Computed values

Q: What does CCSD(T)//ωB97X-D3(BJ) give for the gas-phase ion-pair formation e⁻ + InCl2(NEtMe) → InCl(NEtMe)⁺ (rearranged) + Cl⁻ + e⁻ (remark: not checked against measurements)?
A: The reaction threshold energy from thermochemistry at 0 K is 7.17 eV.

Task: estimate the transition-state theory on PBEsol result for a Pt adatom on Ru(10-10) (remark: the same calculation in r2SCAN+rVV10 missed its lab check on barriers).
Answer: site-to-site jump frequency per path along the second-easiest direction at 25 °C 7e-10 s⁻¹, site-to-site jump frequency per path along the second-easiest direction at 100 °C 1.4e-05 s⁻¹, site-to-site jump frequency per path along the second-easiest direction at 250 °C 1.1 s⁻¹ and site-to-site jump frequency per path along the second-easiest direction at 400 °C 550 s⁻¹

Task: estimate the r²SCAN+rVV10 result for the reaction Si-O + HF → Si-F + H-O of one molecule with one Si-O bond in amorphous phase of Y₂Si₂O₇ (attack at the Si of one SiO4 unit, 1.64 Å bond taken as typical, leaving O shared by 2 Si with a bridging angle of 134°) (remark: not checked against measurements; a learned potential made the glass; other bonds change too; the search is unsure in glasses with a metal).
Answer: pre-reaction complex (PRC) formation energy from the free gas molecule and the empty glass host 0.86 eV

Task: estimate the HISS + transition-state theory with a kT/h prefactor result for a Si dangling bond (backed by three Si, a centre of the Pb family) near the interface of (110)-oriented Si with a HfO₂/SiO₂ stack on top (0.6 Å into the Si from interface 4, the lower (110) face of Si against SiO2, total charge 0, reaction: Si• + H2 → Si-H + H) (remark: one path at one site in one model; the released atom ends up bonded, not free; the same calculation in HSE06 missed its lab check).
Answer: log10(k_forward [s⁻¹]), ZPE included, at 125 °C -0.2, log10(k_forward [s⁻¹]), ZPE included, at 400 °C 5.4, log10(k_rev/s⁻¹) with zero-point energy correction at 125 °C -0.4 and log10(k_rev/s⁻¹) with zero-point energy correction at 400 °C 5.3

Task: estimate the r²SCAN+rVV10 result for the polar Pca2₁ phase of Hf₀.₅Zr₀.₅O₂ with 6.25 cat.% Sc and 6.25 cat.% P (zero external stress, one Hf₁₄Zr₁₄Sc₂P₂O₆₄ SQS supercell, one domain, index 1 for the long axis and 3 for the polar axis, pointing along P relative to fluorite) (remark: not checked against measurements; linear only in small strains).
Answer: piezoelectric tensor component e31 -0.87 C m⁻², piezoelectric tensor component e32 -1.40 C m⁻², piezoelectric tensor component e15 0.31 C m⁻² and piezoelectric tensor component e24 0.84 C m⁻²

Q: What does HSE06 on r²SCAN+rVV10 geometries give for anatase TiO₂ co-doped with 1 Ga and 1 V on Ti sites per 16 formula units (energetically preferred among sampled configurations, mechanically free, P1 structure) (remark: not checked against measurements)?
A: The calculated band gap E_g is 3.4 eV.

Task: estimate the transition-state theory on RPBE with r²SCAN+rVV10's prefactor result for a Mn adatom on Au(100) (remark: the same calculation in r2SCAN+rVV10 missed its lab check on barriers).
Answer: adatom hop rate per path along the easy diffusion direction at 25 °C 1.7 s⁻¹, adatom hop rate per path along the easy diffusion direction at 100 °C 520 s⁻¹, adatom hop rate per path along the easy diffusion direction at 250 °C 360000 s⁻¹ and adatom hop rate per path along the easy diffusion direction at 400 °C 1.4e+07 s⁻¹

Q: What does HSE06-D3(BJ)//r²SCAN+rVV10 give for the reaction I* + H* → HI(g) (recombinative desorption) at the two atoms of one dimer (Si-I and Si-H) on Si(001) 2x1 (rest of the surface covered with Cl) (slab area 2.36 nm² per cell) (remark: r2SCAN+rVV10 missed its lab check on barriers; the saddle may be that of another motion)?
A: The activation energy E_a is 2.40 eV, the reverse barrier from the adsorbed products is 0.10 eV and the overall E_a (max. rise from any state to a later state, incl. desorption) is 3.19 eV.